{"formula": "10-cation-layer free-standing slab of F-43m zinc blende GaN bounded by (110) faces", "case": "Miller indices referred to a 4.5 × 4.5 × 4.5 Å cell, 2×2 surface cell, 3 H2O adsorbed per 57 Å² cell on each surface", "xc": "PBEsol on r2SCAN+rVV10 geometries", "remark": "not checked against measurements", "ΔE vs. bulk WZ (P63mc) + free H2O at 0 K [meV per cation]": 12.0, "energy of the bulk phase the film was cut from, relative to bulk wurtzite (P63mc) [meV per cation]": 11.9}
{"formula": "Ir(111), with a quarter layer of O in fcc hollows (2×2)", "case": "surface Ir atom (bonded to O and 9 Ir, and to Ru of the adsorbate; 1.2 Å below the adsorbate-free surface's top heavy atom) beside the adsorbed product of the step Ru(EtCp)2 → Ru(EtCp)* + EtCp*, coverage 0.98 per nm²", "xc": "PBEsol ΔSCF on r2SCAN+rVV10 geometries", "remark": "its lab check passed, but had no case like this; the product may have lower forms", "Ir 4f7/2 binding energy (referenced to the Fermi level, calibrated to one measured line) [eV]": 60.96, "Ir 4f7/2 CLS relative to the substrate component [eV]": 0.15}
{"formula": "adsorbate-free NiAl(110)", "case": "ordered monolayer of the thiol C11H24OS (R-SH → RS* + ½ H2, R = 11-hydroxyundecyl), 4.33 molecules per square nanometre, with 1 in the computational cell", "xc": "r2SCAN+rVV10 on rev-vdW-DF2 geometries", "remark": "this kind of calculation missed its lab check; such changes were mostly too negative", "work-function modification Δϕ due to the coating [eV]": -1.23}
{"formula": "monoclinic zirconia", "sg": "P2_1/c, No. 14", "case": "complex formed by a missing O atom and a Ca dopant on a Zr site, charge -1, spin 1/2, on the O site with 3 Zr at a mean 2.09 Å, about C1 symmetry, nucleus: Zr with 6 O at 2.04 to 2.26 Å, with the most spin", "xc": "r2SCAN on HSE06 geometries", "remark": "not checked against measurements", "quadrupolar coupling constant of ⁹¹Zr [MHz]": -49.5}
{"formula": "single oxygen atom on the (10-10) face of ruthenium", "xc": "transition-state theory on PBEsol", "remark": "the same calculation in r2SCAN+rVV10 missed its lab check on barriers", "per-path rate constant for hopping in the lowest-barrier direction at 25 °C [s⁻¹]": 64000, "per-path rate constant for hopping in the lowest-barrier direction at 100 °C [s⁻¹]": 2.7e+06, "per-path rate constant for hopping in the lowest-barrier direction at 250 °C [s⁻¹]": 2e+08, "per-path rate constant for hopping in the lowest-barrier direction at 400 °C [s⁻¹]": 2.1e+09}
{"formula": "cubic diamond (carbon)", "case": "Mg–vacancy pair, charge -3, spin 1/2, about Ci symmetry, nucleus: Mg with 6 C at 2.05 to 2.07 Å, part of the defect, 2.06 Å from the atom with the most spin", "xc": "r2SCAN on HSE06 geometries", "CQ(²⁵Mg) [MHz]": -10.6, "∫(ρ↑ − ρ↓) dV over the atom's Voronoi cell [electrons]": 0.028}
{"formula": "AlAs (aluminum arsenide)", "case": "complex formed by H at an interstitial site and a Si dopant on an Al site, charge 0, atom: Si with 1 H at 1.55 Å and 4 As at 2.39 to 2.84 Å, part of the defect", "xc": "r2SCAN ΔSCF", "remark": "such values missed their lab check; one k-point can split like atoms by about 0.3 eV; the frozen core may make Si's shifts 10 to 20% too large", "Si 2p initial-state CLS vs. Si_Al (q = +1) [eV]": -0.83}
{"formula": "TiSi2", "sg": "Fddd", "case": "free-standing 1.24 nm thick (111) film, with a the shortest axis and c the longest, 20 atomic layers, both faces Si-terminated and cut 0.28 Å above the next Si layer, with 4.4 N atoms/nm² adsorbed in an ordered layer on the top face, 300 K, current along [10-1]", "xc": "RPBE on rescaled r2SCAN geometries", "remark": "not checked against measurements", "ballistic conductance per unit width [G₀/nm]": 5.58, "area-specific ballistic conductance G_bal/A [×10¹⁵ S/m²]": 0.345, "Sharvin conductance per unit area relative to the bulk value": 0.600, "ratio of electrical conductivity to that of the bulk for a common constant relaxation time": 0.288}
{"formula": "diamond-cubic Ge", "sg": "Fd-3m", "case": "N on Ge's site next to interstitial O, at the measured lattice, charge -1, C1 symmetry, local vibrational mode: the 4th highest of 4", "xc": "DFT-r2SCAN", "harmonic ¹⁶O → ¹⁸O isotope shift for the defect O atom [cm^-1]": -13.5}
{"formula": "SiO2(101) (α-cristobalite, 4.9 single silanols/nm²)", "case": "those unreacted O-H bonds that were held in place (5 per cell) around the step O-HfCl(OH)2* + H2O → O-Hf(OH)3* + HCl (earlier: HfCl4 binds at O-H and loses Cl as HCl, then H2O replaces the grafted group's Cl with OH, releasing HCl (twice)), slab model with a cell area of 1.6 nm²", "xc": "finite-field PBEsol", "remark": "not checked against measurements; the product may have lower forms; each bond is taken as a local mode", "summed IR stretch intensity (after the step, E ⊥ surface) [km/mol]": 314}
{"formula": "fluorinated m-HfO2(-111) at a coverage of 18.3 F atoms nm⁻²", "case": "surface Hf atom (bonded to 7 O and F; 5.5 Å below the adsorbate-free surface's top heavy atom) beside intact adsorbed HfI4, 0.76 nm⁻² coverage", "xc": "r2SCAN ΔSCF on r2SCAN+rVV10 geometries", "remark": "its lab check passed, but had no case like this; the surface is metastable, as it has a lower form; its calibration, in a metal, may not carry over; at best metastable, as a reacted form is lower; a bond of the surface opens; less sure for a transition metal in a compound", "binding energy Eb of the hafnium 4f7/2 level with respect to the vacuum level of the surface without adsorbates (calibrated to one measured line) [eV]": 23.74}
{"formula": "reaction Pt(CH3)2(cod)(g) + 45/4 O2(g) → Pt(s) + 10 CO2(g) + 13/2 H2(g) + 5/2 H2O(g)", "case": "cod: 1,5-cyclooctadiene", "xc": "r2SCAN+rVV10//rev-vdW-DF2", "remark": "this method missed its lab check, putting depositions too far uphill", "reaction energy (electronic) [eV]": -43.68, "ΔG at 200 °C with each gas at 1 bar [eV]": -48.42, "ΔG at 300 °C with each gas at 1 bar [eV]": -49.21, "ΔG at 400 °C with each gas at 1 bar [eV]": -50.03}
{"formula": "amorphous In-Ga oxide (In:Ga = 1:2)", "case": "O atom (bonded to 2 In and 1 Ga; 2.78 Å from the defect) at an O vacancy (charge +2; the missing O was bonded to 3 In and 1 Ga; nearest metals Ga at 2.3 Å, In at 2.3 Å, In at 2.4 Å, In at 2.7 Å and Ga at 2.9 Å)", "xc": "DFT-r2SCAN", "remark": "such values missed their lab check; a learned potential made the glass", "electric quadrupole coupling constant C_Q of the O-17 nucleus [MHz]": 6.39, "ηQ": 0.84}
{"formula": "Si (silicon)", "case": "complex formed by a Te substitutional and a Ga substitutional, charge 0, spin 1/2, about C3v symmetry, nucleus: Ga with 3 Si at 2.37 Å and 1 Te at 2.72 Å, part of the defect, 4.32 Å from the atom with the most spin", "xc": "PBEsol on HSE06 geometries", "remark": "the cell is far too small for this state; sensitive to the k-mesh", "∫(ρ↑ − ρ↓) dV over the atom's Voronoi cell [electrons]": 0.017}
{"formula": "amorphous In-Ga mixed oxide with a molar In-to-Ga ratio of 3:1", "case": "In atom (bonded to 5 O; to 6 O without the defect; 2.33 Å from the defect) at interstitial H (charge -1; as a hydroxyl; nearest metals In at 2.3 Å, In at 2.4 Å, In at 2.7 Å, In at 2.9 Å and In at 2.9 Å)", "xc": "LAK on r2SCAN geometries", "remark": "such values missed their lab check, which had only other elements; a learned potential made the glass; metals trap two of the electrons, and in HSE06 such forms are almost never as stable as charge +1", "quadrupole coupling constant C_Q of ¹¹⁵In [MHz]": 168}
{"formula": "a-In–Ga–Zn–O with cation ratio In:Ga:Zn = 1:2:1", "case": "O atom (bonded to 2 Ga and 1 Zn; 3.56 Å from the defect) at an O vacancy (charge +2; the missing O was bonded to 2 Ga and 1 Zn; nearest metals Ga at 1.9 Å, Zn at 2.3 Å, Ga at 2.6 Å, Zn at 3.2 Å and Zn at 3.2 Å)", "xc": "LAK on r2SCAN geometries", "remark": "such values missed their lab check; a learned potential made the glass", "electric quadrupole coupling constant C_Q of the O-17 nucleus [MHz]": 4.96}
{"formula": "six-coordinate site of α-AlF3(01-12)", "case": "reaction Al(CH3)3* → Al vacancy + Al(CH3)3(g) at a top Al atom (originally bonded to 6 F), in-plane supercell area: 1.92 nm2", "xc": "rev-vdW-DF2//r2SCAN+rVV10", "remark": "not checked against measurements", "energy change on desorption of the etch product [eV]": 2.97}
{"formula": "Ga2O3 (amorphous)", "case": "O atom (bonded to 3 Ga; 3.55 Å from the defect) at interstitial H (charge -1; as a hydroxyl; nearest metals Ga at 2.5 Å, Ga at 2.5 Å, Ga at 2.7 Å, Ga at 3.2 Å and Ga at 3.2 Å)", "xc": "DFT-r2SCAN", "remark": "such values missed their lab check; a learned potential made the glass; metals trap two of the electrons", "electric quadrupole coupling constant C_Q of the O-17 nucleus [MHz]": 5.46, "ηQ": 0.25}
{"formula": "interstitial H near the interface of nitrided SiO2 on 4H-SiC(11-20)", "case": "2.1 Å into the amorphous SiO2 from interface 1, bonded to 1 N at charge +1, bonded to 1 Si at charge -1, Fermi level at the VBM of 4H-SiC, against H2 molecules", "xc": "DFT-r2SCAN", "remark": "one site in one model; not checked against measurements", "ΔEf, charge state -1 [eV]": 3.31}
{"formula": "bare β-Si3N4(10-10)", "case": "W atom (in F4W; bonded to 4 F, and to 2 N of the surface) of reacted WF6 (split into F4W (on N) and 2 × F (on Si)), coverage 0.76 per nm²", "xc": "r2SCAN ΔSCF on r2SCAN+rVV10 geometries", "remark": "not checked against measurements; other products may be lower; less sure, as electrons probably drifted into a level that the hole pulls down; less sure for a transition metal in a compound", "shift in W 4f7/2 core ionisation energy relative to tungsten attached to 6 F in WF6 gas [eV]": -4.09, "final-state component ΔE_final of the W 4f7/2 shift from W bonded to 6 F in WF6 gas [eV]": -2.89}
{"formula": "pristine am-Al2O3 surface", "case": "Ga atom (in C2H6Ga; bonded to 2 C, and to 2 O of the surface) of reacted GaMe3 (split into C2H6Ga (on O) and CH3 (on Al)), 0.90 nm⁻² coverage", "xc": "r2SCAN on r2SCAN+rVV10 geometries", "remark": "one small patch, and a learned potential made the glass; other products may be lower", "ground-state Bader charge of Ga [e]": 1.44, "final-state partial charge on Ga from Bader analysis, including the charge of the core hole [e]": 1.74, "Bader electron gain ΔN of the adsorbate in response to core ionization (overestimates the transferred charge)": 0.23}
{"formula": "the aqueous cleavage of the Si-O bond of Si(OSiH3)3-OSiH3 (a cluster model of SiO2) by HF with HCl", "case": "3 further explicit waters, etchant at 1 mol/L, its parts already together, an alternative to the lowest path found, associative path", "xc": "r2SCAN-D4/SMD//B3LYP-D4", "remark": "this method missed its lab check", "activation free energy at 25 °C (largest rise from the reactants or any earlier minimum) [kJ/mol]": 77.0}
{"formula": "wurtzite-type Al0.67Sc0.33N(0001) capacitor with Ti-terminated TiN(111) electrodes at zero bias", "case": "8 cation planes thick, ordered alloy with zigzag chains of the rarer cation, rock-salt TiN strained to fit the film, abrupt single-domain model, with Sc in place of all the outermost cations at its top interface, polarized away from the top interface", "xc": "PBEsol with a finer k-mesh on r2SCAN+rVV10 geometries", "remark": "the same calculation in HSE06 missed its lab check; the electrode is strained by up to 5.6%; carriers spilled into the film in r2SCAN+rVV10, so barriers and fields reflect a pinned band edge, not the interface", "electron injection barrier at the electrode from which the polarization points away [eV]": -0.59, "n-type SBH (polarization into the interface) [eV]": 1.63, "Φp (P pointing away from the interface) [eV]": 3.65, "p-type SBH (polarization into the interface) [eV]": 1.43}
{"formula": "the reaction SiH2Cl2* → SiH2Cl* + Cl* on Ni-terminated δ-Ni2Si(100) (axes b < a < c) precovered with 5.7 Cl per nm²", "case": "1.05 nm² cell", "xc": "harmonic transition-state theory on optB88-vdW//rev-vdW-DF2", "remark": "the same calculation in rev-vdW-DF2 missed its lab check on clean surfaces' barriers; the layer rearranges into a higher form than its reference, and a lower one may exist; the barrier may be too high, as the path starts above the reactants' lowest state", "log10 k_fwd (s⁻¹) at 200 °C": 4.5, "log10 k_fwd (s⁻¹) at 300 °C": 5.9, "log10 k_fwd (s⁻¹) at 400 °C": 7.0}